Computed values

Q: What does r2SCAN+rVV10 give for a Mo adatom on Ir(100)?
A: The distance to the nearest Ir atom (at the easiest hop's saddle) is 2.27 Å, the height above the clean surface's outermost atom (at the easiest hop's saddle) is 1.77 Å, the Bader charge (at the easiest hop's saddle) is 0.81 e and the magnitude of its Hirshfeld spin moment (at the easiest hop's saddle) is 1.15 μB.